{"formula": "spinel zinc gallium oxide", "sg": "Fd3̄m", "xc": "TASK", "calculated widest gap near the Fermi level [eV]": 4.330, "calculated gap between filled and empty levels [eV]": 4.330}
{"formula": "yttrium scandium telluride YScTe₃", "sg": "P2₁/m", "case": "(010) facet, 8.4 Å slab", "xc": "optPBE-vdW", "ionization potential [eV]": 5.82}
{"formula": "Pd-Ag compound Pd₃Ag₈", "sg": "C2/m", "case": "(001) facet, 9.8 Å slab", "xc": "r2SCAN", "surface energy [J/m²]": 1.36}
{"formula": "VPt3S3Se5", "sg": "Cm", "case": "sheet, 2 layers", "xc": "HSE06+D3(BJ)", "net moment [μB per atom]": 0.08}
{"formula": "GeO₂ (germanium(IV) oxide)", "sg": "C2/m", "case": "(001) facet, 19.6 Å slab", "xc": "r2SCAN+rVV10", "remark": "doubtful: the cell isn't fully relaxed", "electron affinity [eV]": 5.42}
{"formula": "Y3Sc2AlPN5", "sg": "P1", "case": "middle pair", "xc": "r2SCANh", "remark": "doubtful: it includes the strain energy of another functional's geometry", "interaction energy of the pair (negative for attraction) [eV]": 0.313}
{"formula": "Au-Ag-Ga compound Au₂Ag₇Ga₂", "sg": "C2/m", "case": "(010) facet, 4.0 Å slab", "xc": "vdW-DF-C09", "remark": "doubtful: it includes the strain energy of another functional's geometry", "surface energy [J/m²]": 1.53}
{"formula": "Y-Rh-Bi compound YRhBi₂", "sg": "P4/nmm", "case": "(100) facet, 4.5 Å slab", "xc": "PET-MAD-S 1.6 (machine-learned potential)", "surface energy [J/m²]": 0.57}
{"formula": "ZnAl2SnN4", "sg": "Pm", "case": "neutral Sn vacancy, 32-atom cell", "xc": "r2SCAN", "calculated widest gap near the Fermi level [eV]": 0.555, "calculated gap between filled and empty levels [eV]": 0.000}
{"formula": "TaRu3Ge2", "sg": "P4/mmm", "case": "(110) surface, 8.5 Å film", "xc": "PBEsol", "surface energy [J/m²]": 1.80}
{"formula": "Mg-Rh-Cu-Sn compound MgRhCuSn", "sg": "F4̄3m", "case": "(110) facet, 6.7 Å slab", "xc": "r2SCAN+SOC", "calculated band gap [eV]": 0.00}
{"formula": "TaRhCuGa", "sg": "F-43m", "xc": "SevenNet-l3i5+D3(BJ) (machine-learned potential)", "volume [Å³ per atom]": 14.1}